Simulation summary

evGW@r²SCAN run on Al7P4As3 (space group P1, #1), neutral As-on-P antisite defect (site 1 of 2), 28-atom cell finished: calculated largest Eg near the Fermi energy = 2.246 eV, calculated HOMO-LUMO energy gap ΔEHL = 2.246 eV
DFT-HSE06 run on Sr2Rh3PtGa4 (space group P-4m2), neutral Rh vacancy (5-fold site), 30-atom cell, from the pure elements (remark: doubtful: it includes the strain energy of another functional's geometry) finished: energy of formation = 1.8 eV
DFT-PBEsol run on RhNi2Zn3 (space group P4/mmm, #123), Au substitutional on Ni, 1 in 8 finished: substitutional energy = 0.2 eV
DFT-r2SCAN run on Ca2CuO3 (space group Immm, #71), Zr substitutional on Cu, 20% Zr finished: average DOS within approximately ±0.4 eV of the Fermi level = 0.246 states/eV per atom
DFT-HSE06 run on CaTi2Ga4 (space group I4/mmm), (100) surface, 6.8 Å film (remark: doubtful: it includes the strain energy of another functional's geometry) finished: surface energy γ = 1.5 J m⁻²
DFT-PBEsol run on Ir2CuO6 (space group P42/mnm, #136), (100) face, 4.5 Å film finished: average DOS within approximately ±0.2 eV of the Fermi level = 0.773 states/eV per atom
DFT-r2SCAN run on ordered Hf0.25Zr0.5Ti0.25N (space group P4mm, #99), (110) face, 9.0 Å film finished: mean nearest-neighbour (NN) spacing = 2.124 Å, separation of the film's two opposite outermost atomic planes = 6.900 Å, shortest interatomic distance = 1.978 Å
WC run on CdZn5Se4S2 (space group P31m, #157) finished: calculated electronic band gap = 1.1 eV
DFT-PBEsol run on Hf5Mn4Ga (space group P4/mmm, #123) finished: cell volume per atom = 16 Å3/atom
DFT-PBEsol run on RbAg3Te2 (space group C2/m) (remark: doubtful: the gap is so narrow that the bands may be crossed or inverted) finished: calculated electronic band gap = 0.1 eV
HISS run on Co3CuAl2 (space group P4mm, #99) (remark: doubtful: the run may have ended in a false, metastable or unconverged electronic or spin state) finished: average DOS within approximately ±0.4 eV of the Fermi level = 0.227 states/eV per atom, spin polarization near EF = -6.63 %
MACE-MPA-0 (machine-learned potential) run on CsPdO6I (space group P312, #149) (remark: without LO-TO splitting) finished: highest Γ-point phonon frequency = 586 1/cm
DFT-HSE06 run on InSn2Se4 (space group I-42d, #122), (110) face, 10.4 Å film finished: average DOS within approximately ±0.2 eV of the Fermi level = 0.307 states/eV per atom
MS-PBEl run on Ta2Mo3S5Se5 (space group P1, #1) finished: average DOS within approximately ±0.4 eV of the Fermi level = 0.378 states/eV per atom
DFT-r2SCAN run on ordered PbSnSe0.25S1.25Te0.5 (space group Fmm2, #42) finished: average nearest-neighbor distance around Se (CN = 6) = 3.029 Å
r²SCAN+SOC run on HfTiMoSi6 (space group P2), Ag substituting for Ti, 1 in 4 finished: average DOS within approximately ±0.4 eV of the Fermi level = 0.297 states/eV per atom
r²SCAN+D3(BJ) run on Ti2TeSe6 (space group C2/m, #12), 2D slab, 3 layers finished: E_vac − E_CBM = 5.3 eV
DFT-r2SCAN run on Ba2MnO4 (space group I4/mmm, #139), (001) face, 13.1 Å film (remark: not the ground state) finished: calculated electronic band gap = 0.0 eV
PBEsol+SOC run on CsGdS2 (space group R-3m, #166) (remark: doubtful) finished: maximum atom-resolved spin moment = 6.734 μB, highest atom-resolved orbital moment mL in absolute value = 0.032 μB
DFT-r2SCAN run on YZrCo2 (space group P4/mmm, #123), (110) face, 6.8 Å film (remark: doubtful: it includes the strain energy of another functional's geometry) finished: surface energy γ = 1.7 J m⁻²
r²SCAN+D3(BJ) run on ordered Hf0.5Zr0.5VSe4 (space group C2/m, #12), 2D slab, 1 layer finished: mean nearest-neighbour (NN) spacing = 2.565 Å, geometric thickness (center to center of the outermost atoms) = 3.210 Å, cell parameter a = 3.593 Å, unit-cell edge length b = 12.48 Å
DFT-PBEsol run on Zr3Fe2Au (space group P4/mmm, #123), (101) face, 5.9 Å film finished: electron work function = 4.0 eV
DFT-r2SCAN run on Ag3PS4 (space group Pmn21, #31), Zr substitutional on Ag (site 1 of 2), 1 in 12 finished: total spin magnetic moment of the cell = 1 μB, maximum atom-resolved spin moment = 0.247 μB
PET-OMAD-S (machine-learned potential) run on ScPt6Al (space group P4/mmm, #123), Ag substitutional on Pt (next to 4 Al and 8 Pt), 1 in 24 finished: substitutional energy = 0.8 eV
DFT-r2SCAN run on Sc5Zr3N8 (space group R-3m, #166) finished: cell parameter a = 6.418 Å, c lattice constant = 15.71 Å
DFT-HSE06 run on α-Ta2C (space group P-3m1), Zn substituting for Ta, 1 in 18 (remark: doubtful: it includes the strain energy of another functional's geometry) finished: substitutional energy = 3.4 eV
HSE12 run on ordered LiAl0.25Ga0.75Se2 (space group I-4m2, #119) (remark: doubtful: it includes the strain energy of another functional's geometry) finished: formation energy referenced to the P-4m2 phases of LiGaSe2 and LiAlSe2 = 0.377 meV/atom
DFT-PBEsol run on SrO, (10-11) film, about 15 Å thick finished: calculated minimum direct band gap = 1.962 eV
DFT-PBEsol run on W2NiIr3Co2 (space group Pm, #6) finished: average DOS within approximately ±0.4 eV of the Fermi level = 0.765 states/eV per atom, formation energy referenced to the Ama2 phases of WIr2Co and WNi2Co = 11.48 meV/atom
DFT-HSE06 run on Ag4SnSb (space group P4/mmm, #123), (110) face, 5.2 Å film finished: calculated electronic band gap = 0.0 eV
DFT-PBEsol run on AlGeTe3, neutral Te vacancy in a sheet, 40-atom cell finished: VBM depth below vacuum = 5.3 eV
r²SCAN+rVV10 run on Cu4MnSi2S7 (space group P1, #1), neutral S vacancy (site 2 of 4), 28-atom cell, from the pure elements finished: energy of formation = 3.1 eV